Calculated properties

Crystal & Space group & Functional & Plasma frequency [eV] & Rms Fermi velocity [×10⁵ m/s] & Resistivity times mean free path [×10⁻¹⁶ Ω m²] & Lowest plasma frequency [eV] & Highest plasma frequency [eV] & Resistivity times mean free path along best axis [×10⁻¹⁶ Ω m²] \\
\hline
monoclinic YAg2Au8 & C2/m & r2SCAN & 4.85 & 7.79 & 17.5 & 4.51 & 5.14 & 15.6 \\